Calculated properties

hexagonal Lu2CN2O2 [P6_3/mmc, no. 194] by HSE06 => calculated smallest direct gap 5.176 eV, hole mass (harmonic mean over directions) 2.312 m_e